amorphous InGaZnO4 of low density (4.75 g/cm³), In atom (bonded to 5 O at 2.10 to 2.15 Å), defect-free, quenched sample 7 by HSE06 on r²SCAN geometries (remark: such values missed their lab check, which had only other elements; a learned potential made the glass) -> ¹¹⁵In nuclear quadrupole coupling constant (C_Q) 288 MHz
amorphous indium gallium zinc oxide with an atomic ratio of In:Ga:Zn = 1:2:1, O atom (neighbours Ga at 1.84 Å (which has 4 O), Ga at 1.85 Å (4 O), Zn at 1.99 Å (4 O)), defect-free, quenched sample 1 by r²SCAN ΔSCF (remark: not checked against measurements; a learned potential made the glass) -> ΔEB(O 1s) with respect to the pristine-film O average 0.23 eV